DFT results

Crystal & System & Method & Remark & Nearest-neighbor distance from the molecule's H to surface O [Å] & Precursor Hf height above the top non-hydrogen atom of the undisturbed layer [Å] & sum of the Bader net atomic charges over the adsorbed molecule [e] \\
\hline
a-SiO$_{2}$ slab with 4.1 surface OH per nm² & dichlorobis(cyclopentadienyl)hafnium adsorbed on a full inhibitor layer of (dimethylamino)trimethylsilane (bound by SiMe3(NMe2) + H* → SiC3H9* + C2H7N; 2.8 per nm²), less one molecule per cell,, 1.45 nm² supercell & r²SCAN+rVV10 & one patch of a glass that a learned potential made; the slab has a lower form & 2.35 & 1.0 & 0.01 \\